First-principles data

r2SCAN+rVV10 run on orthorhombic Rb2HfS3 (Cmcm) finished: formation energy from the elements = -1.74 eV per atom
r2SCAN meta-GGA run on monoclinic Y3Cu2Ag4 (C2/m) finished: formation energy from the elements = -0.23 eV per atom
r2SCAN+rVV10 run on monoclinic AgBrCl (Cm) finished: formation energy from the elements = -0.43 eV per atom
r2SCAN meta-GGA run on tetragonal CaMg4Sn3 (P4/mmm) finished: formation energy from the elements = -0.35 eV per atom
r2SCAN meta-GGA run on orthorhombic Pr2Sm2O4Se3 (Amm2) finished: formation energy from the elements = -3.03 eV per atom
r2SCAN+rVV10 run on monoclinic GeSbP (Pm) finished: formation energy from the elements = 0.07 eV per atom
r2SCAN+rVV10 run on monoclinic RbKHfTe3 (P21/m) finished: formation energy from the elements = -1.17 eV per atom
r2SCAN meta-GGA run on orthorhombic Ba3P3O10Cl (Pca21) finished: formation energy from the elements = -2.95 eV per atom
r2SCAN+rVV10 run on triclinic C9H19B10N (P-1) finished: formation energy from the elements = -0.09 eV per atom
r2SCAN meta-GGA run on Rb2LiSn4 (P-1) finished: formation energy from the elements = -0.35 eV per atom
r2SCAN meta-GGA run on HfVCo (Imma) finished: formation energy from the elements = -0.21 eV per atom
r2SCAN+rVV10 run on rhombohedral SrZrAs2 (R3m) finished: formation energy from the elements = -1.31 eV per atom
r2SCAN meta-GGA run on LaRuCu (Imma) finished: formation energy from the elements = -0.18 eV per atom
r2SCAN meta-GGA run on tetragonal NbV2Fe3 (P4/mmm) finished: formation energy from the elements = -0.02 eV per atom
r2SCAN+U+rVV10 run on monoclinic TlCdFeCl5 (C2/c) finished: formation energy from the elements = -1.22 eV per atom
r2SCAN meta-GGA run on Ce2H2TeSe (P-3m1) finished: formation energy from the elements = -1.52 eV per atom
r2SCAN meta-GGA run on hexagonal Y2Ni17 (P63/mmc) finished: formation energy from the elements = -0.17 eV per atom
r2SCAN+U run on tetragonal KSrNpO4 (I4mm) finished: formation energy from the elements = -2.96 eV per atom
r2SCAN meta-GGA run on rhombohedral AcSc(BO3)2 (R-3) finished: formation energy from the elements = -3.31 eV per atom
r2SCAN+rVV10 run on triclinic C12H12Cu2N2O10 (P-1) finished: formation energy from the elements = -0.60 eV per atom
r2SCAN+rVV10 run on rhombohedral CuZnTe2 (R3m) finished: formation energy from the elements = -0.26 eV per atom
r2SCAN meta-GGA run on tetragonal SrRhZn (P4/nmm) finished: formation energy from the elements = -0.41 eV per atom
r2SCAN meta-GGA run on tetragonal ScAuAs2 (P4/nmm) finished: formation energy from the elements = -0.65 eV per atom
r2SCAN meta-GGA run on hexagonal AgBe4SbO7 (P63mc) finished: formation energy from the elements = -2.29 eV per atom